- WMo (Cmmm): DFT-PBE density of states at the Fermi energy 0.520 states/eV per atom, average band velocity magnitude at E_F 7.918 10⁵ m/s
- IrPd3 (P-6m2, no. 187): DFT-PBE density of states at the Fermi energy 1.770 states/eV per atom
- GeSiC (P3m1, no. 156): DFT-PBE density of states at the Fermi energy 0.193 states/eV per atom
- tungsten mononitride (P63/mmc, no. 194): DFT-r2SCAN density of states at the Fermi energy 0.287 states/eV per atom
- Mn2FeCo (P4/mmm, no. 123): optB88-vdW density of states at the Fermi energy 0.830 states/eV per atom, average band velocity magnitude at E_F 2.544 10⁵ m/s, near-E_F spin polarization 82.58 %, maximum site-projected spin moment 2.446 Bohr magnetons
- hafnium monosilicide (Fm-3m, no. 225): optB88-vdW density of states at the Fermi energy 0.247 states/eV per atom
- TiTaO4 (Cmmm, no. 65): DFT-r2SCAN density of states at the Fermi energy 0.486 states/eV per atom, near-E_F spin polarization 79.00 %, maximum site-projected spin moment 0.548 Bohr magnetons
- MnCo (P4/mmm, no. 123), -3% biaxial strain in the (110) plane: LDA (VWN) density of states at the Fermi energy 1.352 states/eV per atom, average band velocity magnitude at E_F 3.135 10⁵ m/s, near-E_F spin polarization 10.45 %, maximum site-projected spin moment 0.518 Bohr magnetons
- A15 Nb3Si (Pm-3n): DFT-PBE (remark: doubtful) density of states at the Fermi energy 1.365 states/eV per atom
- MnPdPtNi (Pmmm, no. 47), on the lattice of MnCoPtNi: DFT-PBE density of states at the Fermi energy 0.915 states/eV per atom, average band velocity magnitude at E_F 3.247 10⁵ m/s, near-E_F spin polarization 8.95 %, maximum site-projected spin moment 3.429 Bohr magnetons
- TaMoCN (Cm, no. 8), on the lattice of TaNbCN: DFT-r2SCAN density of states at the Fermi energy 0.123 states/eV per atom
- fcc platinum: rVV10 density of states at the Fermi energy 2.217 states/eV per atom, average band velocity magnitude at E_F 3.633 10⁵ m/s, G_VRH 48.32 GPa, Hill Young's modulus E_H 135.3 GPa, C11 276.4 GPa, C12 200.9 GPa; vs experimental value: shear modulus = 61 GPa (polycrystal, 291 K, pure, cast), Young's modulus = 168 GPa (isotropic), C11 = 358 GPa (fcc), C12 = 251 GPa (fcc)
- PbCdO2 (P4/mmm, no. 123): DFT-r2SCAN density of states at the Fermi energy 0.064 states/eV per atom
- Zn2AsI (P-6m2), at 0.5 GPa: DFT-r2SCAN density of states at the Fermi energy 0.168 states/eV per atom, average band velocity magnitude at E_F 5.418 10⁵ m/s
- Si4Ge3C (P-43m, no. 215), -1% uniaxial strain along [111]: DFT-PBE density of states at the Fermi energy 0.061 states/eV per atom, elastic strain energy 1.089 meV/atom, tension-positive uniaxial stress -1.812 GPa
- CdCo3O4 (Pm, no. 6): DFT-r2SCAN (remark: not the ground state) density of states at the Fermi energy 0.055 states/eV per atom, near-E_F spin polarization -72.91 %, maximum site-projected spin moment 2.416 Bohr magnetons